At the r2SCAN+rVV10 level, a loss peak (mostly the O-H stretch of OH bonded to Si) in the infrared difference spectrum (after less before, reacting groups only, field normal to the surface, 20 cm-1 line width) of the step O-H* + Si(nPr)(OMe)3 → O-Si(nPr)(OMe)2* + MeOH on (101)-oriented alpha-cristobalite SiO₂ with 4.9 Q3 Si-OH surface sites per nm² (cell area 1.6 nm²) (remark: not checked against measurements; the product may have lower forms) shows a decrease in IR intensity per cell (single-line equivalent, matched by peak height) of 11 km/mol.

At the r2SCAN+rVV10 level, a loss peak (mostly the antisymmetric N-H stretch of NH2 bonded to Si) in the infrared difference spectrum (after less before, reacting groups only, field normal to the surface, 20 cm-1 line width) of the step N-H* + HfCl4 → N-HfCl3* + HCl on 2×1-reconstructed (100) face of silicon with each row consisting of identically oriented NH₂–Si–Si–H dimers (cell area 1.2 nm²) (remark: not checked against measurements; this method's intensities are noisy on Si and Ge, and weak ones by twofold or more; the product may have lower forms) shows a decrease in IR intensity per cell (single-line equivalent, matched by peak height) of 2.4 km/mol.